DFT results

## a-InGaZnO4, O atom (bonded to 2 In and 2 Ga; 3.04 Å from the defect) at an O vacancy holding one H (charge +1; as H on metal; the missing O was bonded to 2 In, 1 Ga and 1 Zn; nearest metals Ga at 2.0 Å, In at 2.3 Å, Zn at 2.3 Å, In at 2.4 Å and Zn at 3.3 Å)
r2SCAN meta-GGA results
remark: not checked against measurements; a learned potential made the glass; without the cell's charged background, about 0.2 eV higher per unit of positive charge; with the core hole its sign may differ
initial-state O 1s core-level binding energy shift relative to the O average in the defect-free film: 0.66 eV
O 1s binding energy shift without final-state effects, relative to the same atom in the absence of the defect: 0.09 eV

## gaseous Fe(CO)4(thf), thf: tetrahydrofuran
PBE0-D3(BJ) results
min. d(Fe-C) (central atom–ligand): 1.749 Å
longest center-to-ligand Fe-C distance: 1.792 Å
distance from the central Fe to the ligand O atom: 2.063 Å
intrinsic atomic orbital charge on the central Fe: 0.57 e
net atomic charge of the central iron atom by Bader partitioning: 0.80 e

## rs-AlN with 8.33 cation% Mg and 8.33 cation% Hf, relaxed lattice parameters and positions (zero stress), one Al40Mg4Hf4N48 SQS, no configurational averaging
GGA-PBEsol results
remark: the same calculation in r2SCAN+rVV10 missed its lab check
energy difference from the wurtzite phase, E − E_wurtzite: 129.7 meV per formula unit

## loss of one H atom from adsorbed AlH2Cl to the surface, forming AlHCl* and H*, on Al-terminated Al3Ta(110)
harmonic transition-state theory on rev-vdW-DF2 results
remark: this method missed its lab check on barriers
log₁₀ of the forward rate constant k_f (s⁻¹) at 200 °C: 6.3
log₁₀ of the forward rate constant k_f (s⁻¹) at 300 °C: 7.7
log₁₀ of the forward rate constant k_f (s⁻¹) at 400 °C: 8.6
log10 of the reactive uptake coefficient per gas-surface collision at T = 300 °C: 0.0

## gallium(III) nitride, Li interstitial (Li(i)), net charge +1 e
GGA-PBEsol results
distance between Li and its 3 nearest N neighbours: 1.95 Å
k_stretch(Li–N) for the 3 nearest N atoms: 2.7 eV/Å²
distance between Li and its 3 nearest Ga neighbours: 2.31 Å
k_stretch(Li–Ga) for the 3 nearest Ga atoms: 4.3 eV/Å²
distance from Li to each of its 4th through 6th closest Ga neighbors: 2.39 Å
radial spring constant between lithium and the 4th to 6th closest gallium atoms: 3.4 eV/Å²

## Rh4Ba3Ge16 (No. 139), crystal structure from r2SCAN
r2SCAN meta-GGA results
average Fermi velocity: 4.29 ×10⁵ m/s

## InGaZnO4 (R3m) with Sb on 11.1% of the Zn sites (1.4×10²¹ cm⁻³), crystal with Ga and Zn in separate layers, periodic array of neutral dopants, at the undoped r2SCAN lattice, no spin-orbit coupling
r2SCAN meta-GGA results
remark: the same calculation in HSE06 missed its lab check
E_F − E_VBM: 3.320 eV
blue shift of the absorption edge: 1.584 eV
electron optical effective mass: 0.517 mₑ
Drude plasma frequency: 1.91 eV

## beta-gallia (No. 12), C replacing O (C(O)), 3-coordinate O site, mean O–Ga bond length 1.87 Å, spin-only moments 1 μB (charge +1) and 0 μB (charge 0)
HSE06 + one-dimensional multiphonon theory results
remark: one charge is never the lowest (negative U); the host also self-traps holes; from an extrapolated curve; depends on where the coupling is taken; such values missed their lab check badly, and real capture can be far faster
hole capture cross-section σ_p at 300 K via direct multiphonon emission, defect charge q = 0 before capture: 1.2e-16 cm²
hole capture cross-section σ_p at 150 K via direct multiphonon emission, defect charge q = 0 before capture: 1.1e-16 cm²
hole capture cross-section σ_p at 450 K via direct multiphonon emission, defect charge q = 0 before capture: 1.6e-16 cm²
hole trapping coefficient at 300 K via direct multiphonon emission, trap charge state 0 prior to capture: 7.4e-10 cm³/s
E_a of the hole-capture cross-section σ_p(T) around 300 K (initial charge state q = 0): 0.01 eV

## β1-NiZn (P4/mmm)
LAK results
remark: not checked against measurements
Fermi surface area (both spin channels included): 30.7 Å⁻²
average Fermi velocity: 8.34 ×10⁵ m/s
DOS at E_F: 0.269 states/(eV atom)

## a free-standing (001) film of 3 cation layers cut from polar orthorhombic (Pca21) HfO2, polar axis c, bare
r2SCAN+rVV10 results
remark: not checked against measurements; it may have no barrier to the lower form; only metastable; the k-mesh can miss a band edge
ionisation energy E_I on the P+ side: 4.60 eV
ionization energy of the negative polar surface: 7.22 eV
electron affinity χ of the positively poled surface: 2.39 eV
electron affinity χ of the negatively poled surface: 5.02 eV
calculated VBM–CBM gap (counting any surface states): 2.20 eV

## MeCHO adsorbed on bare α-MoO3(010), coverage 0.77 per nm², reacted: 1 of its C on 1 O, rearranged, and in the adsorbate 1 C-H bond opened and 1 O-H bond formed
ωB97M-V//r2SCAN+rVV10 results
remark: other products may be lower
E_ads for reactive adsorption from the gas phase (negative if exothermic): -1.09 eV

## bare β-Si3N4(0001), surface Si atom (bonded to 3 N, and to C of the adsorbate; 0.3 Å below the adsorbate-free surface's top heavy atom; one of 2 alike) beside intact adsorbed aniline, coverage 0.67 per nm²
PBEsol ΔSCF on r2SCAN+rVV10 geometries results
remark: its lab check passed, but had no case like this; the surface is metastable, as it has a lower form
Si 2p3/2 XPS peak position on a binding-energy scale zeroed at the adsorbate-free surface's vacuum level and calibrated with one measured line: 106.85 eV
E_B(Si 2p3/2) − E_B(substrate Si 2p3/2): 0.13 eV

## OAc⁻ formation from gaseous Zn(OAc)2 by electron-induced ion-pair dissociation, leaving Zn(OAc)⁺
PBE0-D3(BJ)//ωB97X-D3(BJ) results
remark: not checked against measurements
0 K thermochemical threshold energy: 9.20 eV

## amorphous SiO2 with 4.1 OH per 100 Å² of surface, reaction O-H* + HfCl4 → O-HfCl3* + HCl at a full inhibitor layer of HCOOH (bound by HCOOH + OH* → CHO2* + H2O; 4.1 per nm²), less one molecule per cell,, surface cell area 1.45 nm²
optB88-vdW//r2SCAN+rVV10 results
remark: not checked against measurements; one patch of a glass that a learned potential made; the slab has a lower form
E_TS relative to the separated reactants: -0.50 eV
activation barrier from the adsorbed state: 0.55 eV
E_TS(inhibited) − E_TS(uninhibited), each at its best site: 0.19 eV
reaction energy before product desorption, relative to the separated reactants: -0.81 eV
reaction energy between isolated reactants and isolated products: -0.40 eV

## short-circuited Pd/KNbO3/Pd heterostructure (tetragonal P4mm film, all layers (001)-oriented), 17 cation planes thick, ending in KO, fcc Pd strained to fit the film, abrupt single-domain model
PBEsol on r2SCAN+rVV10 geometries results
remark: the same calculation in r2SCAN+rVV10 missed its lab check; includes any change in the interface's bonding
change in electron Schottky barrier height on polarization reversal (P away from minus toward the electrode): 0.67 eV

## Ne + Tl system (two neutral atoms in free space), lowest electronic state found, relative to the separated-atom limit
scalar-relativistic ωB97M-V results
remark: not checked against measurements; lacks spin-orbit coupling, which matters here
interaction potential at an internuclear distance of 1.5 Å: 12.51 eV
interaction potential at an internuclear distance of 1.6 Å: 8.324 eV
interaction potential at an internuclear distance of 1.8 Å: 3.774 eV
interaction potential at an internuclear distance of 2 Å: 1.742 eV
interaction potential at an internuclear distance of 2.2 Å: 0.803 eV
interaction potential at an internuclear distance of 2.4 Å: 0.361 eV

## hydroxylated α-Al2O3(0001) (15.3 bridging OH/nm²), surface Al atom (bonded to 5 O; 1.4 Å below the adsorbate-free surface's top heavy atom) beside the adsorbed product of the step O-MoF5* + H2O → O-MoF4(OH)* + HF (earlier: MoF6 binds at O-H and loses F as HF), adsorbate coverage of 0.73 per nm²
HSE06 ΔSCF on r2SCAN+rVV10 geometries results
remark: its lab check passed, but had no case like this; the product may have lower forms
E_B(Al 2p3/2) − E_B(substrate Al 2p3/2): 0.57 eV

## amorphous Ga-Zn oxide (Ga:Zn = 2:1), 13 O atoms (those within 4 Å of the defect) at an O vacancy holding one H (charge -1; as H on metal; the missing O was bonded to 3 Ga; nearest metals Ga at 1.9 Å, Ga at 1.9 Å, Ga at 2.3 Å, Zn at 3.2 Å and Ga at 3.3 Å)
r2SCAN meta-GGA results
remark: not checked against measurements; a learned potential made the glass; metals trap two of the electrons, and in HSE06 such forms are almost never as stable as charge +1; without the cell's charged background, about 0.2 eV higher per unit of positive charge
average initial-state O 1s core-level binding energy shift relative to the same atoms in the defect-free structure: 0.19 eV

## a-In-Zn-O (In:Zn = 1:3) containing an H_i defect, S4 (153-atom structural model)
HSE06 hybrid DFT results
remark: a learned potential made the glass; the activation energy is too high, to judge by measurements; the highest saddle's energy is only estimated
E_m (long-range, from the deepest site), q = +1: 1.14 eV

## gas-phase dissociation HfF4(AsH3)⁺ (in loosely held pieces) → HfF4⁺ + AsH3
ωB97M-V//ωB97X-D3(BJ) results
remark: not checked against measurements
ΔE of dissociation at 0 K: 4.73 eV

## clean Ru(0001) surface, surface Ru atom (bonded to 9 Ru, and to C and Si of the adsorbate; 0.1 Å above the adsorbate-free surface's top heavy atom) beside the adsorbed product of the step SiMe3* → SiMe2* + Me* (earlier: SiMe3(NMe2) dissociates at its bond to NMe2), adsorbate coverage of 0.99 per nm²
PBEsol ΔSCF on r2SCAN+rVV10 geometries results
remark: its lab check passed, but had no case like this; the product may have lower forms
Ru 3d5/2 binding energy (referenced to the Fermi level, calibrated to one measured line): 279.77 eV
E_B(Ru 3d5/2) − E_B(substrate Ru 3d5/2): -0.22 eV

## Zn-site-doped ZnO (P63mc, [Ga]/([Ga]+[Zn]) = 6.25%, N_Ga = 2.6×10²¹ cm⁻³), neutral impurities periodically arranged on sites of 3m symmetry, cell dimensions from r2SCAN for the undoped crystal
r2SCAN meta-GGA results
remark: not checked against measurements
mean NN distance d_NN of Ga: 1.885 Å
d_min(Ga–NN): 1.880 Å
maximum Ga–ligand bond length: 1.887 Å
displacement Δr of Ga relative to the host lattice site: 0.01 Å
mean nearest-neighbour distance at the substitution site in the pristine host: 1.973 Å

## clean Rh(111) surface, surface Rh atom (bonded to H and 9 Rh, and to Si of the adsorbate; 0.1 Å above the adsorbate-free surface's top heavy atom; one of 3 alike) beside the adsorbed product of the step SiH3* → SiH2* + H* (earlier: SiH4 dissociates at its bond to H), adsorbate coverage of 1.01 per nm²
r2SCAN on r2SCAN+rVV10 geometries results
remark: two H had left the Si atom beforehand, which the equation doesn't show; the product may have lower forms
net Bader charge of the rhodium atom in the ground state: -0.30 e
Bader charge on Rh in the core-hole state, including the charge of the hole: -0.34 e

## bare TiN(100) versus amorphous SiO2 with 4.1 OH per nm², initial uptake of tricarbonyl(trimethylenemethane)ruthenium after the inhibitor acetylacetone (enol) (100 Pa; a layer with a one-molecule gap in each cell wherever it stays), precursor at 10 Pa
transition-state theory on optB88-vdW//r2SCAN+rVV10 (no better than guessing on published processes) results
remark: r2SCAN+rVV10 missed its lab check on sticking probabilities; first steps on ideal surfaces, not a film's selectivity; one patch of a glass that a learned potential made; the limits are for a further step that takes 1 s or no time; the reference surface relaxed to a lower form; the slab has a lower form; this approach missed its lab check on selectivity; uptake on TiN(100) may be too low
lower bound on log10 of the TiN(100):SiO2 uptake-rate ratio at 250 °C: -20.1
lower bound on log10 of the TiN(100):SiO2 uptake-rate ratio at 350 °C: -17.0
upper-bound log10 uptake-rate ratio TiN(100)/SiO2 at 250 °C: -17.8
upper-bound log10 uptake-rate ratio TiN(100)/SiO2 at 350 °C: -13.1

## a free-standing (010) film of 6 cation layers cut from monoclinic (P21/c) Hf0.5Zr0.5O2, Hf and Zr in alternate planes, with 2 × (O replaced by NH) on each face per 27 Å² cell
one-shot HSE06 on r2SCAN+rVV10 orbitals and geometries results
remark: not checked against measurements; sensitive to the arrangement of H; the k-mesh can miss a band edge
depth of the bulk conduction band minimum below the mean vacuum level of the two faces: 1.12 eV

## dissociative electron attachment to gas-phase GeO(OH)2 forming OH⁻ and GeO(OH)
CCSD(T)//ωB97X-D3(BJ) results
remark: not checked against measurements
0 K thermochemical threshold energy: 2.25 eV

## the gas-phase dissociative electron attachment e⁻ + TeH(SiMe3) → Te(SiMe3) + H⁻
r2SCAN-D4//ωB97X-D3(BJ) results
remark: not checked against measurements
0 K thermochemical threshold energy: 2.02 eV

## clean W(110) surface, MoOF4 adsorbed on a full inhibitor layer of butanethiol (bound by BuSH → C4H9* + S* + ½ H2; 2.7 per nm²), less one molecule per cell,, surface cell area 1.48 nm²
transition-state theory on r2SCAN+rVV10 results
remark: not checked against measurements; with estimated vibrations
Arrhenius parameter E_a of molecular desorption at 400 °C: 4.01 eV
base-10 logarithm of the Arrhenius A factor for non-dissociative desorption in s⁻¹ at 400 °C: 18.5
lg(k_des/s⁻¹), molecular desorption, T = 250 °C: -20.1
lg(k_des/s⁻¹), molecular desorption, T = 400 °C: -11.5
lg(k_des/s⁻¹), molecular desorption, T = 550 °C: -6.0

## bare Cu(111), reaction Hf(NMe2)4 → Hf(NMe2)3* + NMe2* (Hf(NMe2)4 = tetrakis(dimethylamido)hafnium) at a full inhibitor layer of hexanethiol (bound by HexSH → C6H13S* + ½ H2; 6.1 per nm²), 1.48 nm² cell
rev-vdW-DF2//r2SCAN+rVV10 results
remark: not checked against measurements; a surface atom is drawn up, over an unknown barrier; from a constrained structure, not a true saddle; its electronic state is in doubt
E_TS relative to the separated reactants: 3.28 eV
activation barrier from the adsorbed state: 3.67 eV

## gaseous VO2Br, name: bromodioxovanadium
ωB97M-V without VV10//ωB97X-D3(BJ) results
permanent dipole moment: 2.17 D

## polar orthorhombic (Pca21) ZrO2 with Al on 6.25% of the cation sites and compensating vacancies on 1.56% of the O sites, clamped to the polar phase's (111) plane at +1% biaxial strain, in its own lowest orientation, one quasi-random Zr30Al2O63 cell
r2SCAN meta-GGA results
remark: not checked against measurements
shortest lattice parameter of the pseudocubic cell: 5.067 Å
intermediate-length cell edge in the pseudocubic setting: 5.087 Å
longest cell edge in the pseudocubic setting: 5.307 Å

## rutile-phase TiO2 containing 1 Mg and 2 Ta in place of Ti atoms per 16 formula units, most stable of the configurations tested, unstressed, monoclinic Cm
r2SCAN+rVV10 results
remark: not checked against measurements; the rutile cell can't hold a distortion that may lower it
O contribution to the valence band maximum: 0.98
fraction of Ti character at the bottom of the conduction band: 0.89
fraction of O character at the bottom of the conduction band: 0.05
fraction of Ta character at the bottom of the conduction band: 0.05